DFT results

At the r2SCAN level, the (110) facet of Mo$_{3}$TiN$_{4}$ (Pm$\bar{3}$m) (a half layer of Mo$_{2}$N$_{2}$ termination above TiMoN$_{2}$) shows a WF of 3.9 eV.